Crystal	Symmetry	System	Theory	Remark	Defect density required to reduce the lattice thermal conductivity by 10% at 300 K [cm^-3]	Defect density required to reduce the lattice thermal conductivity by 50% at 300 K [cm^-3]
bixbyite In2O3	-	Si incorporated on the O sublattice (Si(O)), charge +4, Si relaxed off the site, like an interstitial beside a vacancy, no free-carrier scattering	r2SCAN + T-matrix and Boltzmann transport	this method missed its lab check on dopants that give free carriers; the defect's scattering is probably a little low	4.9e+18	8.5e+19
zincblende GaAs	F-43m, cubic	Ni incorporated on the Ga sublattice (Ni(Ga)), neutral, 3 unpaired electrons	PBEsol (partly with r2SCAN force constants) + T-matrix and Boltzmann transport	the same calculation in r2SCAN missed its lab check; leaves out scattering by the defect's spin or reorientation; from a small supercell, whose images affect the defect strongly; sensitive to a small gap between the defect's levels	4.1e+19	6.3e+20
B4 ZnO	-	interstitial N atom (N(i)), charge +1, 2 unpaired electrons, no free-carrier scattering, averaged over directions	r2SCAN + T-matrix and Boltzmann transport	this method missed its lab check on dopants that give free carriers; the defect's scattering is probably a little low; leaves out scattering by the defect's spin or reorientation; rough, as an atom is too loosely held to be harmonic	2.6e+19	4.2e+20
zinc-blende InP	F-43m	interstitial Au, charge +1, no free-carrier scattering	HSE06 (partly with r2SCAN force constants) + T-matrix and Boltzmann transport	the same calculation in r2SCAN missed its lab check on dopants that give free carriers; the defect's scattering is probably a little low; rough, as an atom is too loosely held to be harmonic	6.6e+17	1.3e+19